Simulation summary

Ag2MnTiF8 (I-4) by PBE+U → formation energy -2.6 eV per atom
Eu4IrTl (F-43m) by PBE+U → net magnetic moment 4.8 μB per atom
GaAlNSb (Pmm2) by PW91 → density of states within about 0.2 eV of the Fermi level 0.311 states/eV per atom, mean Fermi velocity 7.319 10⁵ m/s
BaSrTi2O6 (Fm-3m) by MACE-MPA-0+D3(BJ) (machine-learned potential) → longitudinal speed of sound in a polycrystal 7.743 km/s, transverse speed of sound in a polycrystal 4.526 km/s, elastic Debye temperature 644.5 K
K8Cu3Co2O10 (Cm) by r2SCAN meta-GGA → largest spin moment on one atom 1.710 μB
ordered CuS0.5Te0.5 (Cm) by DFT (PBEsol) → density 5.920 g/cm³, mean distance to the nearest neighbour 2.278 Å, lattice constant a 6.449 Å, lattice constant b 3.802 Å, lattice constant c 6.874 Å, β of the conventional cell 107.4 °
WAsBr, 2D sheet by r2SCAN meta-GGA (remark: doubtful) → ionization potential 6.1 eV
MoW2N3 (I4/mmm) by r2SCAN meta-GGA → volume 10 Å³ per atom
NaAuCl2 (P3m1) by MACE-MPA-0 (machine-learned potential) → formation energy -0.9 eV per atom
Mg4MnO5 (R-3m) by rigid-ion Morse (force field) → volume 10 Å³ per atom
LuNaSSe (I4_1md), [110] axis strained by +1.5%, remaining dimensions unchanged by DFT (PBE) → static dielectric constant 27
KBBF (KBe2BO3F2) (R32), -0.75% biaxial strain in the (0001) plane by DFT (PBE) → mean electron effective mass 0.59 electron masses
B33 CuZr by DFT (PBEsol) → density of states within about 0.2 eV of the Fermi level 0.919 states/eV per atom, mean Fermi velocity 2.435 10⁵ m/s, energy relative to the Cm structure 5.67 meV/atom
Sr2HfRuO6 (C2/m) by r2SCAN meta-GGA (remark: doubtful: it includes the strain energy of another functional's geometry) → formation energy -2.9 eV per atom
Sn2GeSiO6 (R3) by DFT-LDA (remark: doubtful: it includes the strain energy of another functional's geometry) → formation energy -2.1 eV per atom
LuCrO3 (Pnma), at 3 gigapascals by DFT (PBEsol) (remark: not the ground state; doubtful) → shortest distance from Lu to its first shell of neighbours 2.157 Å
Co (Fm-3m) by MEAM (force field) → longitudinal speed of sound in a polycrystal 5.946 km/s, transverse speed of sound in a polycrystal 3.162 km/s, elastic Debye temperature 472.1 K [observed: Debye temperature = 410 K (cubic); Co (P63/mmc): longitudinal speed of sound = 5.88 km/s (293 K); Co (hcp, P63/mmc): transverse speed of sound = 3037 m/s (polycrystal)]
Sn3GeS8 (P2/m), on the lattice of Sn3GeSe8 by PBE+D3 (remark: doubtful) → hole mass (harmonic mean over directions) 0.507 m_e
CdP2 (I4_122), at the lattice parameters of CdAs2 by r2SCAN meta-GGA → mean distance to the nearest neighbour 2.403 Å, mean distance from the P site to its 4 nearest neighbours 2.493 Å
Hf3SSe5 (R3), (0001) plane strained biaxially by +1%, remaining dimensions unchanged by optB88-vdW → mean electron effective mass 0.54 electron masses
VSe2, 2D sheet, ε_biax = +1% in plane by HSE06 hybrid DFT → ionization potential 6.3 eV
HfSnS4 (Cmmm), -2.4% biaxial strain in the (001) plane by DFT (PBE) → density of states within about 0.2 eV of the Fermi level 0.131 states/eV per atom, energy relative to the unstrained cell 9.964 meV/atom, mean in-plane stress, positive in tension -2.827 GPa
PbVSe3 (Pm-3m) by r2SCAN+rVV10 (remark: not the ground state; doubtful) → largest spin moment on one atom 1.613 μB
Li2IrO3 (C2/m), +2% [001] uniaxial strain by DFT (PBEsol) → volume 13 Å³ per atom
TaAg3 (Pm-3m), +1.5% uniaxial strain along [111] by AM05 → volume 17 Å³ per atom
Nb2WTaO8 (Pmmm) by DFT (PBEsol) → volume 12 Å³ per atom
NbMoN2 (P3m1), under +0.75% shear between [1-100] and [0001] by SevenNet-l3i5 (machine-learned potential) → energy relative to the unstrained cell 0.186 meV/atom, shear stress 0.741 GPa
PdAu4Cu3Sn4 (C2/m), +1.6% [010] uniaxial strain by DFT-LDA → volume 18 Å³ per atom
Al8As7P (Pmm2) by DFT (PBEsol) → hole mass (harmonic mean over directions) 0.243 m_e, shear modulus (Hill average) 40.24 GPa, Young's modulus (Hill average) 102.2 GPa, Poisson's ratio (Hill average) 0.270, Vickers hardness (empirical estimate) 6.076 GPa
CsPbBr2I (Amm2), +1.5% uniaxial strain along [100] by DFT (PBE) → calculated smallest direct gap 1.548 eV
Ag3Cu3Sn2 (Pmm2) by PET-OMat-S (machine-learned potential) → volume 17 Å³ per atom
Hg2AsF (R3m) by DFT (PBEsol) → density of states within about 0.2 eV of the Fermi level 0.236 states/eV per atom